Relaxed structures from a DFT study of N on O's site next to N on O's site in Si2N2O (Cmc21)

They can include metastable forms and reference structures, such as a clean host or a free molecule. Learned potentials proposed many of the starting structures, and made any amorphous part.

A periodic cell (N66O30Si64, charge +2), relaxed in HSE06:
160
Lattice="-4.4433 -8.2584 -9.7141 4.4433 8.2584 -9.7141 13.33 2.7528 0" pbc="T T T"
N 1.921 -0.667 -17.753
N 6.43 2.072 -17.759
N 11.385 2.061 -17.754
O 13.315 3.933 -17.258
O 8.898 1.147 -17.225
Si 7.331 0.821 -16.994
Si 10.466 0.814 -16.989
Si 1.565 0.852 -17.008
Si 11.757 3.562 -16.995
N 2.497 -2.071 -15.337
N 1.944 0.694 -15.333
N 6.928 0.684 -15.327
N 10.847 0.667 -15.321
N 2.517 3.444 -15.326
N 6.416 3.433 -15.327
N 11.383 3.422 -15.333
O 4.445 1.606 -14.809
O 8.896 4.36 -14.812
O 0.016 -1.14 -14.723
O 8.855 -1.138 -14.72
Si 1.596 -0.816 -14.591
Si 7.274 -0.822 -14.584
Si 10.447 -0.833 -14.553
Si 2.875 1.936 -14.575
Si 6.014 1.934 -14.571
Si 11.754 1.917 -14.557
Si 7.328 4.681 -14.562
Si 10.467 4.673 -14.574
N 2.433 -3.454 -12.927
N 6.46 -3.456 -12.925
N 2.09 -0.658 -12.918
N 6.774 -0.657 -12.914
N 10.855 -0.682 -12.891
N 2.494 2.076 -12.901
N 6.381 2.084 -12.896
N 11.33 2.081 -12.904
N 6.936 4.828 -12.897
N 10.862 4.838 -12.914
N 15.262 7.561 -12.899
O 0.01 -4.38 -12.359
O 8.855 1.05 -12.402
O 13.339 3.803 -12.375
O 4.436 3.91 -12.395
O 8.886 6.646 -12.387
Si 1.562 -4.746 -12.166
Si -1.571 -4.682 -12.136
Si 2.597 -2.012 -12.073
Si 6.276 -2.016 -12.072
Si 1.592 0.844 -12.133
Si 7.278 0.844 -12.135
Si 10.446 0.819 -12.145
Si 2.871 3.583 -12.14
Si 6.004 3.596 -12.14
Si 11.739 3.577 -12.145
Si 7.314 6.335 -12.138
Si 10.459 6.334 -12.148
N 4.438 -2.38 -11.447
N 2.042 -4.872 -10.502
N 6.839 -4.876 -10.501
N -1.902 -4.812 -10.459
N 4.438 -3.121 -10.451
N 2.094 -2.094 -10.474
N 6.78 -2.096 -10.476
N 1.958 0.687 -10.463
N 6.945 0.689 -10.459
N 10.847 0.707 -10.483
N 2.508 3.428 -10.466
N 6.368 3.438 -10.466
N 11.306 3.472 -10.49
N 6.91 6.194 -10.471
N 10.815 6.205 -10.472
N 11.41 8.925 -10.476
N 15.272 8.916 -10.473
O 0.035 -6.627 -9.95
O 13.332 7.078 -9.95
O 4.428 7.175 -9.98
O 8.999 -1.06 -9.875
O -0.109 -0.995 -9.889
O 4.446 1.577 -9.949
O 8.85 4.382 -9.948
Si 1.61 -6.371 -9.705
Si -1.543 -6.324 -9.704
Si 2.644 -3.501 -9.734
Si 6.238 -3.507 -9.735
Si 10.569 -0.79 -9.692
Si 1.439 -0.736 -9.658
Si 7.454 -0.747 -9.662
Si 2.881 1.93 -9.699
Si 6.01 1.933 -9.705
Si 11.65 1.994 -9.703
Si 7.281 4.689 -9.712
Si 10.416 4.711 -9.716
Si 6.01 7.449 -9.716
Si 11.765 7.415 -9.712
Si 14.9 7.409 -9.708
Si 16.182 10.146 -9.707
N 6.339 -3.454 -8.058
N 2.553 -3.442 -8.057
N -1.93 -6.172 -8.035
N 1.926 -0.673 -8.024
N 6.942 -0.68 -8.037
N 10.925 -0.643 -8.028
N 2.488 2.07 -8.033
N 6.391 2.074 -8.037
N 11.303 2.116 -8.034
N 6.914 4.835 -8.039
N 10.815 4.846 -8.044
N 11.383 7.583 -8.041
N 15.276 7.572 -8.039
O 4.441 -1.59 -7.574
O 0.048 -4.361 -7.537
O 8.877 1.109 -7.527
O 4.431 3.894 -7.508
O 13.314 3.903 -7.524
O 8.87 6.675 -7.535
Si -1.53 -4.665 -7.276
Si 1.607 -4.697 -7.277
Si 2.875 -1.901 -7.28
Si 6.007 -1.911 -7.289
Si 1.555 0.845 -7.262
Si 7.306 0.833 -7.272
Si 10.455 0.835 -7.273
Si 2.859 3.578 -7.274
Si 6.004 3.582 -7.288
Si 11.735 3.602 -7.29
Si 7.299 6.346 -7.302
Si 10.44 6.35 -7.298
N 2.504 -2.073 -5.619
N 6.393 -2.082 -5.633
N 1.94 0.681 -5.601
N 6.927 0.666 -5.612
N 10.824 0.682 -5.605
N 2.461 3.426 -5.609
N 6.397 3.419 -5.619
N 11.38 3.431 -5.614
N 10.813 6.188 -5.621
O 0.004 -1.153 -5.107
O 8.889 -1.161 -5.117
O 4.432 1.617 -5.099
O 8.884 4.373 -5.018
Si 1.573 -0.831 -4.853
Si 7.32 -0.843 -4.866
Si 10.457 -0.833 -4.861
Si 2.859 1.927 -4.851
Si 6.006 1.907 -4.869
Si 11.762 1.912 -4.871
Si 7.298 4.673 -4.887
Si 10.469 4.673 -4.881
N 1.952 -0.68 -3.184
N 6.95 -0.695 -3.194
N 6.395 2.037 -3.198
N 11.392 2.039 -3.194
N 2.49 2.075 -3.179
O 8.893 1.16 -2.675
O 13.338 3.884 -2.607
Si 1.596 0.823 -2.416
Si 7.33 0.801 -2.438
Si 10.456 0.803 -2.433
Si 11.782 3.514 -2.446
N 1.982 0.691 -0.749

A periodic cell (N66O30Si64, charge +1, net moment 1 μB), relaxed in HSE06:
160
Lattice="-4.4433 -8.2584 -9.7141 4.4433 8.2584 -9.7141 13.33 2.7528 0" pbc="T T T"
N 1.92 -0.665 -17.753
N 6.436 2.072 -17.761
N 11.383 2.063 -17.756
O 13.309 3.937 -17.258
O 8.9 1.138 -17.221
Si 7.329 0.82 -16.993
Si 10.471 0.815 -16.991
Si 1.558 0.855 -17.005
Si 11.741 3.576 -17.012
N 2.496 -2.071 -15.341
N 1.943 0.694 -15.331
N 6.926 0.681 -15.326
N 10.853 0.665 -15.323
N 2.519 3.448 -15.326
N 6.424 3.433 -15.335
N 11.383 3.422 -15.341
O 4.445 1.612 -14.81
O 8.9 4.368 -14.8
O 0.022 -1.135 -14.71
O 8.85 -1.131 -14.711
Si 1.608 -0.819 -14.573
Si 7.263 -0.825 -14.568
Si 10.443 -0.832 -14.551
Si 2.873 1.936 -14.574
Si 6.017 1.936 -14.575
Si 11.759 1.92 -14.561
Si 7.328 4.682 -14.565
Si 10.476 4.674 -14.577
N 2.426 -3.439 -12.931
N 6.466 -3.439 -12.927
N 2.128 -0.659 -12.917
N 6.743 -0.659 -12.914
N 10.859 -0.681 -12.891
N 2.491 2.08 -12.901
N 6.385 2.086 -12.9
N 11.321 2.084 -12.909
N 6.934 4.829 -12.898
N 10.876 4.841 -12.916
N 15.271 7.568 -12.898
O 0.011 -4.392 -12.355
O 8.847 1.037 -12.401
O 13.349 3.784 -12.376
O 4.438 3.908 -12.388
O 8.888 6.637 -12.385
Si 1.576 -4.721 -12.154
Si 10.465 6.335 -12.151
Si -1.567 -4.682 -12.134
Si 2.708 -2.004 -12.055
Si 6.17 -2.006 -12.053
Si 1.609 0.825 -12.135
Si 7.264 0.826 -12.139
Si 10.441 0.818 -12.146
Si 2.87 3.584 -12.139
Si 6.008 3.592 -12.141
Si 11.748 3.574 -12.147
Si 7.313 6.335 -12.139
N 4.44 -2.268 -11.48
N 2.051 -4.861 -10.493
N 6.83 -4.865 -10.491
N -1.905 -4.812 -10.457
N 2.091 -2.111 -10.486
N 6.788 -2.113 -10.488
N 1.964 0.681 -10.463
N 6.941 0.682 -10.461
N 10.852 0.71 -10.485
N 2.503 3.427 -10.466
N 6.375 3.436 -10.468
N 11.307 3.473 -10.494
N 6.908 6.195 -10.472
N 10.82 6.206 -10.474
N 11.406 8.929 -10.478
N 15.276 8.919 -10.472
N 4.441 -3.135 -10.419
O 4.425 7.177 -9.977
O 0.038 -6.624 -9.943
O -0.105 -0.982 -9.884
O 9 -1.045 -9.864
O 4.446 1.592 -9.947
O 8.852 4.39 -9.948
O 13.332 7.086 -9.947
Si 2.756 -3.489 -9.761
Si 6.128 -3.494 -9.761
Si -1.54 -6.323 -9.702
Si 1.617 -6.349 -9.711
Si 1.456 -0.763 -9.673
Si 7.44 -0.773 -9.675
Si 10.568 -0.787 -9.691
Si 2.878 1.925 -9.702
Si 6.015 1.928 -9.707
Si 11.656 1.996 -9.704
Si 7.281 4.691 -9.713
Si 10.42 4.713 -9.718
Si 11.764 7.423 -9.714
Si 14.902 7.414 -9.71
Si 6.005 7.452 -9.716
Si 16.175 10.168 -9.714
N 6.309 -3.456 -8.066
N 2.587 -3.446 -8.065
N -1.93 -6.17 -8.032
N 1.924 -0.682 -8.027
N 6.945 -0.685 -8.04
N 10.934 -0.64 -8.027
N 2.485 2.067 -8.035
N 6.397 2.073 -8.04
N 11.3 2.119 -8.036
N 6.909 4.836 -8.043
N 10.818 4.847 -8.048
N 11.38 7.583 -8.043
N 15.28 7.572 -8.04
O 0.058 -4.36 -7.534
O 4.443 -1.551 -7.529
O 8.88 1.106 -7.518
O 4.432 3.885 -7.506
O 13.314 3.901 -7.519
O 8.868 6.671 -7.541
Si -1.52 -4.663 -7.276
Si 1.627 -4.685 -7.293
Si 2.88 -1.907 -7.286
Si 6.005 -1.916 -7.294
Si 1.556 0.835 -7.268
Si 7.306 0.825 -7.276
Si 10.458 0.836 -7.271
Si 2.858 3.574 -7.275
Si 6.007 3.579 -7.286
Si 11.734 3.603 -7.287
Si 7.296 6.347 -7.301
Si 10.44 6.35 -7.297
N 2.495 -2.077 -5.622
N 6.407 -2.085 -5.636
N 1.944 0.678 -5.605
N 6.923 0.668 -5.614
N 10.831 0.687 -5.603
N 2.455 3.425 -5.61
N 6.401 3.421 -5.621
N 11.376 3.435 -5.614
N 10.813 6.188 -5.625
O 8.894 -1.151 -5.111
O 0.003 -1.146 -5.1
O 4.432 1.623 -5.095
O 8.883 4.377 -5.033
Si 1.575 -0.832 -4.855
Si 7.321 -0.839 -4.867
Si 10.464 -0.827 -4.859
Si 2.857 1.926 -4.851
Si 6.009 1.915 -4.864
Si 11.761 1.923 -4.862
Si 7.298 4.676 -4.874
Si 10.467 4.677 -4.868
N 1.958 -0.677 -3.186
N 6.946 -0.688 -3.196
N 6.399 2.049 -3.195
N 2.485 2.076 -3.179
N 11.388 2.053 -3.189
O 8.893 1.152 -2.676
O 13.336 3.875 -2.601
Si 1.59 0.824 -2.415
Si 7.327 0.812 -2.438
Si 10.459 0.814 -2.431
Si 11.767 3.541 -2.432
N 1.987 0.691 -0.748

A periodic cell (N66O30Si64), relaxed in HSE06:
160
Lattice="-4.4433 -8.2584 -9.7141 4.4433 8.2584 -9.7141 13.33 2.7528 0" pbc="T T T"
N 1.923 -0.665 -17.754
N 6.435 2.069 -17.761
N 11.384 2.06 -17.756
O 13.306 3.934 -17.257
O 8.9 1.129 -17.221
Si 7.326 0.819 -16.994
Si 10.473 0.814 -16.993
Si 1.554 0.853 -17.003
Si 11.73 3.584 -17.024
N 2.493 -2.073 -15.342
N 1.942 0.693 -15.331
N 6.926 0.678 -15.328
N 10.854 0.663 -15.324
N 2.519 3.448 -15.325
N 6.427 3.43 -15.339
N 11.381 3.421 -15.346
O 4.445 1.615 -14.809
O 8.901 4.373 -14.793
O 0.023 -1.132 -14.716
O 8.85 -1.129 -14.719
Si 1.612 -0.822 -14.563
Si 7.259 -0.829 -14.558
Si 10.442 -0.833 -14.552
Si 2.872 1.934 -14.573
Si 6.019 1.934 -14.578
Si 11.761 1.921 -14.566
Si 7.325 4.68 -14.569
Si 10.48 4.675 -14.581
N 2.426 -3.429 -12.928
N 6.462 -3.428 -12.923
N 2.132 -0.659 -12.921
N 6.742 -0.659 -12.917
N 10.859 -0.683 -12.892
N 2.487 2.083 -12.902
N 6.39 2.086 -12.903
N 11.322 2.083 -12.912
N 6.932 4.829 -12.9
N 10.881 4.84 -12.918
N 15.277 7.574 -12.897
O 0.01 -4.401 -12.358
O 8.848 1.04 -12.397
O 13.352 3.786 -12.374
O 4.439 3.905 -12.382
O 8.889 6.632 -12.384
Si 10.467 6.335 -12.153
Si -1.564 -4.684 -12.135
Si 1.585 -4.701 -12.144
Si 1.617 0.812 -12.138
Si 7.26 0.813 -12.143
Si 10.441 0.818 -12.147
Si 2.869 3.583 -12.138
Si 6.011 3.587 -12.142
Si 11.753 3.572 -12.149
Si 7.312 6.334 -12.141
Si 2.791 -1.987 -12.045
Si 6.087 -1.988 -12.041
N 4.439 -2.094 -11.503
N 2.042 -4.855 -10.484
N 6.837 -4.859 -10.48
N -1.909 -4.815 -10.458
N 2.074 -2.134 -10.504
N 6.805 -2.135 -10.505
N 1.966 0.675 -10.465
N 6.941 0.677 -10.462
N 10.861 0.709 -10.487
N 2.498 3.425 -10.466
N 6.382 3.433 -10.47
N 11.303 3.471 -10.497
N 6.908 6.194 -10.474
N 10.823 6.205 -10.477
N 11.4 8.929 -10.479
N 15.277 8.92 -10.471
N 4.441 -3.152 -10.392
O 4.426 7.164 -9.971
O 0.035 -6.634 -9.936
O -0.101 -0.964 -9.873
O 9 -1.029 -9.854
O 4.447 1.607 -9.943
O 8.854 4.393 -9.945
O 13.331 7.09 -9.944
Si 2.827 -3.48 -9.784
Si 6.056 -3.483 -9.783
Si -1.541 -6.325 -9.702
Si 1.616 -6.336 -9.715
Si 1.472 -0.789 -9.688
Si 7.427 -0.798 -9.69
Si 10.567 -0.786 -9.69
Si 2.875 1.919 -9.705
Si 6.019 1.921 -9.71
Si 11.662 1.996 -9.703
Si 7.28 4.69 -9.714
Si 10.423 4.713 -9.719
Si 11.761 7.427 -9.715
Si 14.903 7.416 -9.711
Si 6.003 7.45 -9.715
Si 16.174 10.181 -9.718
N 2.599 -3.45 -8.069
N 6.296 -3.459 -8.07
N 10.822 4.847 -8.05
N -1.935 -6.17 -8.031
N 1.927 -0.689 -8.033
N 6.943 -0.691 -8.046
N 10.94 -0.638 -8.026
N 2.482 2.063 -8.037
N 6.401 2.071 -8.042
N 11.296 2.121 -8.036
N 6.906 4.836 -8.045
N 11.377 7.581 -8.044
N 15.282 7.568 -8.041
O 0.061 -4.365 -7.531
O 4.443 -1.531 -7.487
O 8.88 1.101 -7.51
O 4.432 3.878 -7.505
O 13.313 3.897 -7.512
O 8.868 6.665 -7.544
Si -1.516 -4.664 -7.276
Si 1.638 -4.679 -7.305
Si 2.884 -1.917 -7.293
Si 6.002 -1.924 -7.301
Si 1.558 0.823 -7.276
Si 7.304 0.816 -7.281
Si 10.46 0.836 -7.269
Si 2.857 3.568 -7.277
Si 6.01 3.575 -7.284
Si 11.733 3.603 -7.282
Si 7.295 6.344 -7.298
Si 10.44 6.347 -7.294
N 2.485 -2.083 -5.624
N 6.416 -2.088 -5.638
N 1.947 0.675 -5.609
N 6.92 0.669 -5.616
N 10.835 0.69 -5.601
N 2.454 3.422 -5.611
N 6.403 3.423 -5.621
N 11.371 3.438 -5.612
N 10.814 6.187 -5.626
O 0 -1.14 -5.094
O 8.896 -1.145 -5.105
O 4.433 1.625 -5.092
O 8.882 4.377 -5.051
Si 1.575 -0.834 -4.857
Si 7.32 -0.837 -4.869
Si 10.468 -0.823 -4.856
Si 2.857 1.924 -4.851
Si 6.012 1.92 -4.86
Si 11.758 1.933 -4.854
Si 7.299 4.679 -4.859
Si 10.463 4.681 -4.852
N 1.96 -0.678 -3.188
N 6.942 -0.684 -3.198
N 2.481 2.074 -3.181
N 6.4 2.057 -3.193
N 11.384 2.063 -3.184
O 8.893 1.143 -2.676
O 13.333 3.867 -2.605
Si 1.582 0.824 -2.416
Si 7.323 0.819 -2.438
Si 10.462 0.821 -2.429
Si 11.753 3.563 -2.42
N 1.983 0.689 -0.749

A periodic cell (N66O30Si64, charge +2), relaxed in DD-r2SCAN (31.1% exact exchange):
160
Lattice="-4.4162 -8.2106 -9.6588 4.4162 8.2106 -9.6588 13.2486 2.7369 0" pbc="T T T"
N 1.907 -0.668 -17.652
N 11.325 2.044 -17.653
N 6.39 2.055 -17.658
O 13.236 3.911 -17.166
O 8.849 1.14 -17.132
Si 1.557 0.847 -16.914
Si 7.291 0.815 -16.899
Si 10.406 0.807 -16.894
Si 11.689 3.539 -16.9
N 2.49 -2.06 -15.251
N 1.93 0.69 -15.246
N 6.895 0.68 -15.239
N 10.78 0.661 -15.234
N 2.512 3.424 -15.239
N 6.375 3.413 -15.24
N 11.323 3.402 -15.246
O 4.422 1.592 -14.729
O 8.845 4.329 -14.733
O 0.02 -1.138 -14.641
O 8.803 -1.136 -14.637
Si 1.59 -0.813 -14.51
Si 7.232 -0.82 -14.502
Si 10.386 -0.832 -14.471
Si 2.861 1.922 -14.494
Si 5.98 1.92 -14.489
Si 11.687 1.903 -14.475
Si 10.407 4.642 -14.493
Si 7.288 4.651 -14.48
N 2.428 -3.438 -12.854
N 6.418 -3.44 -12.851
N 2.08 -0.657 -12.845
N 6.736 -0.657 -12.841
N 10.79 -0.683 -12.817
N 2.487 2.06 -12.828
N 6.341 2.068 -12.822
N 11.267 2.065 -12.83
N 6.903 4.797 -12.823
N 10.794 4.806 -12.841
N 15.167 7.512 -12.826
O 0.016 -4.357 -12.292
O 8.803 1.04 -12.338
O 13.261 3.779 -12.309
O 4.412 3.888 -12.33
O 8.835 6.608 -12.322
Si -1.555 -4.657 -12.068
Si 1.558 -4.721 -12.099
Si 1.586 0.837 -12.066
Si 7.236 0.837 -12.068
Si 10.384 0.812 -12.078
Si 2.858 3.561 -12.073
Si 5.97 3.574 -12.072
Si 11.672 3.555 -12.077
Si 7.273 6.298 -12.07
Si 10.397 6.296 -12.08
Si 2.583 -2.004 -12.006
Si 6.242 -2.007 -12.004
N 4.414 -2.363 -11.38
N 6.801 -4.85 -10.442
N -1.879 -4.785 -10.399
N 2.032 -4.845 -10.442
N 4.414 -3.104 -10.392
N 2.084 -2.086 -10.416
N 6.741 -2.088 -10.417
N 1.945 0.681 -10.404
N 6.912 0.683 -10.4
N 10.778 0.703 -10.423
N 2.502 3.406 -10.406
N 6.326 3.417 -10.407
N 11.245 3.452 -10.43
N 6.876 6.158 -10.411
N 10.746 6.169 -10.412
N 11.35 8.871 -10.417
N 15.177 8.862 -10.413
O 0.04 -6.594 -9.899
O 4.422 1.562 -9.898
O 8.798 4.352 -9.896
O 13.255 7.03 -9.898
O 4.404 7.132 -9.93
O 8.95 -1.059 -9.822
O -0.107 -0.991 -9.838
Si -1.528 -6.291 -9.651
Si 1.605 -6.338 -9.652
Si 2.632 -3.484 -9.678
Si 6.202 -3.49 -9.679
Si 5.976 1.918 -9.651
Si 7.24 4.659 -9.658
Si 10.354 4.681 -9.662
Si 5.975 7.404 -9.663
Si 11.698 7.368 -9.659
Si 14.811 7.361 -9.655
Si 16.086 10.083 -9.654
Si 10.51 -0.788 -9.638
Si 1.431 -0.736 -9.605
Si 7.414 -0.748 -9.609
Si 2.868 1.914 -9.646
Si 11.581 1.981 -9.649
N -1.909 -6.14 -7.989
N 2.547 -3.427 -8.011
N 6.298 -3.439 -8.012
N 1.912 -0.675 -7.978
N 6.908 -0.682 -7.992
N 10.859 -0.643 -7.982
N 2.481 2.052 -7.987
N 6.35 2.057 -7.992
N 11.241 2.1 -7.989
N 6.88 4.803 -7.994
N 10.746 4.814 -7.999
N 11.323 7.534 -7.995
N 15.181 7.523 -7.994
O 0.053 -4.337 -7.5
O 4.417 -1.579 -7.535
O 8.826 1.099 -7.49
O 4.408 3.87 -7.471
O 13.236 3.879 -7.488
O 8.818 6.637 -7.498
Si 11.668 3.58 -7.25
Si 7.258 6.308 -7.263
Si 10.378 6.312 -7.259
Si 1.601 -4.672 -7.237
Si -1.515 -4.64 -7.237
Si 2.861 -1.892 -7.24
Si 5.973 -1.902 -7.248
Si 1.548 0.838 -7.222
Si 7.266 0.825 -7.232
Si 10.393 0.828 -7.233
Si 2.846 3.554 -7.234
Si 5.97 3.559 -7.248
N 2.498 -2.061 -5.587
N 6.352 -2.071 -5.601
N 1.925 0.676 -5.569
N 6.893 0.661 -5.581
N 10.755 0.678 -5.573
N 2.454 3.405 -5.577
N 6.356 3.398 -5.588
N 11.32 3.411 -5.582
N 10.745 6.152 -5.59
O 0.007 -1.153 -5.084
O 8.839 -1.16 -5.094
O 4.408 1.602 -5.075
O 8.833 4.342 -4.998
Si 7.257 4.642 -4.861
Si 10.408 4.643 -4.855
Si 1.566 -0.83 -4.827
Si 7.28 -0.842 -4.84
Si 10.396 -0.831 -4.835
Si 2.845 1.912 -4.825
Si 5.972 1.892 -4.843
Si 11.695 1.897 -4.846
N 1.937 -0.68 -3.166
N 6.917 -0.696 -3.176
N 6.356 2.02 -3.18
N 11.331 2.022 -3.176
N 2.484 2.059 -3.16
O 8.843 1.153 -2.665
O 13.259 3.862 -2.593
Si 1.588 0.817 -2.403
Si 7.29 0.794 -2.426
Si 10.395 0.797 -2.421
Si 11.713 3.492 -2.434
N 1.969 0.687 -0.744

A periodic cell (N66O30Si64, charge +1, net moment 1 μB), relaxed in DD-r2SCAN (31.1% exact exchange):
160
Lattice="-4.4162 -8.2106 -9.6588 4.4162 8.2106 -9.6588 13.2486 2.7369 0" pbc="T T T"
N 1.904 -0.666 -17.652
N 11.322 2.045 -17.655
N 6.394 2.055 -17.66
O 13.229 3.915 -17.166
O 8.849 1.13 -17.128
Si 1.549 0.848 -16.91
Si 7.288 0.813 -16.898
Si 10.409 0.807 -16.896
Si 11.672 3.553 -16.917
N 2.487 -2.061 -15.254
N 11.321 3.4 -15.254
N 1.928 0.69 -15.244
N 6.891 0.676 -15.239
N 10.784 0.659 -15.236
N 2.512 3.427 -15.239
N 6.383 3.412 -15.247
O 4.421 1.597 -14.73
O 8.848 4.337 -14.721
O 0.025 -1.134 -14.628
O 8.797 -1.13 -14.63
Si 1.6 -0.818 -14.493
Si 7.22 -0.824 -14.487
Si 10.381 -0.832 -14.47
Si 2.859 1.921 -14.493
Si 5.982 1.921 -14.494
Si 11.69 1.904 -14.479
Si 10.414 4.643 -14.496
Si 7.287 4.651 -14.483
N 2.42 -3.424 -12.858
N 6.422 -3.425 -12.854
N 2.115 -0.66 -12.845
N 6.705 -0.66 -12.841
N 10.792 -0.683 -12.818
N 2.482 2.063 -12.828
N 6.344 2.069 -12.826
N 11.257 2.067 -12.835
N 6.899 4.797 -12.825
N 10.807 4.808 -12.843
N 15.174 7.519 -12.825
O 0.015 -4.369 -12.289
O 8.795 1.026 -12.337
O 13.27 3.759 -12.31
O 4.413 3.885 -12.322
O 8.836 6.598 -12.32
Si -1.552 -4.658 -12.067
Si 1.57 -4.698 -12.087
Si 1.602 0.817 -12.068
Si 7.222 0.819 -12.072
Si 10.378 0.81 -12.079
Si 2.855 3.56 -12.071
Si 5.972 3.569 -12.073
Si 11.679 3.551 -12.079
Si 7.271 6.297 -12.071
Si 10.402 6.296 -12.083
Si 2.691 -1.996 -11.988
Si 6.136 -1.998 -11.986
N 4.415 -2.253 -11.414
N -1.884 -4.786 -10.398
N 2.039 -4.836 -10.434
N 6.791 -4.84 -10.432
N 4.415 -3.121 -10.361
N 2.08 -2.103 -10.427
N 6.748 -2.105 -10.428
N 1.95 0.674 -10.404
N 6.906 0.675 -10.401
N 10.782 0.705 -10.426
N 2.496 3.405 -10.406
N 6.333 3.414 -10.409
N 11.243 3.453 -10.434
N 6.872 6.158 -10.413
N 10.75 6.17 -10.415
N 11.345 8.875 -10.418
N 15.18 8.865 -10.413
O 0.042 -6.592 -9.892
O 4.422 1.576 -9.895
O 8.799 4.359 -9.896
O 13.253 7.037 -9.895
O 4.4 7.132 -9.927
O -0.104 -0.978 -9.833
O 8.95 -1.044 -9.812
Si 1.61 -6.317 -9.657
Si 2.742 -3.474 -9.706
Si 6.091 -3.478 -9.706
Si 5.98 1.912 -9.654
Si 7.238 4.659 -9.66
Si 10.357 4.682 -9.665
Si 5.969 7.406 -9.662
Si 11.695 7.375 -9.66
Si 14.812 7.366 -9.656
Si 16.079 10.105 -9.661
Si -1.526 -6.29 -9.649
Si 1.446 -0.764 -9.619
Si 7.401 -0.774 -9.622
Si 10.508 -0.786 -9.637
Si 2.864 1.909 -9.648
Si 11.586 1.982 -9.65
N -1.911 -6.14 -7.986
N 2.578 -3.43 -8.019
N 6.267 -3.441 -8.02
N 1.909 -0.684 -7.982
N 6.909 -0.688 -7.995
N 10.867 -0.641 -7.981
N 2.477 2.048 -7.989
N 6.355 2.055 -7.994
N 11.237 2.103 -7.99
N 6.874 4.803 -7.997
N 10.748 4.815 -8.002
N 11.318 7.534 -7.997
N 15.183 7.522 -7.995
O 0.062 -4.337 -7.497
O 4.418 -1.542 -7.489
O 8.828 1.096 -7.481
O 4.407 3.861 -7.468
O 13.234 3.877 -7.482
O 8.815 6.632 -7.505
Si 1.62 -4.66 -7.253
Si 5.969 -1.907 -7.254
Si 7.254 6.307 -7.262
Si 10.377 6.311 -7.258
Si -1.506 -4.639 -7.236
Si 2.866 -1.899 -7.245
Si 1.547 0.827 -7.229
Si 7.264 0.817 -7.237
Si 10.396 0.829 -7.231
Si 2.843 3.549 -7.235
Si 5.972 3.555 -7.247
Si 11.665 3.58 -7.248
N 2.488 -2.067 -5.589
N 6.364 -2.074 -5.604
N 1.928 0.673 -5.573
N 6.889 0.662 -5.583
N 10.761 0.682 -5.572
N 2.447 3.403 -5.578
N 6.358 3.4 -5.59
N 11.315 3.414 -5.582
N 10.744 6.151 -5.594
O 8.842 -1.151 -5.087
O 0.005 -1.146 -5.077
O 4.407 1.608 -5.071
O 8.831 4.345 -5.012
Si 1.566 -0.831 -4.829
Si 7.28 -0.839 -4.842
Si 10.401 -0.826 -4.833
Si 2.843 1.91 -4.825
Si 5.974 1.899 -4.839
Si 11.692 1.908 -4.837
Si 7.256 4.645 -4.849
Si 10.405 4.646 -4.842
N 1.942 -0.678 -3.167
N 6.912 -0.69 -3.178
N 6.358 2.031 -3.178
N 11.327 2.035 -3.171
N 2.477 2.059 -3.161
O 8.842 1.145 -2.666
O 13.256 3.852 -2.588
Si 1.581 0.818 -2.402
Si 7.286 0.804 -2.426
Si 10.397 0.806 -2.419
Si 11.697 3.517 -2.42
N 1.972 0.687 -0.744
